adsorbed W(OH)Cl4 on Si-terminated tetragonal WSi2(112)
functional: rev-vdW-DF2
remark: the surface itself rearranges; some starts fell apart, so it may be short-lived
d(W_ads–Si_surf), shortest: 2.46 Å
shortest W(adsorbate)–W(surface) bond length: 3.16 Å
d(Cl_ads–Si_surf), shortest: 2.19 Å
d(O_ads–Si_surf), shortest: 1.76 Å
length of the longest W-Cl bond within the adsorbed species: 2.68 Å
intramolecular W–O bond length of the adsorbed species: 2.16 Å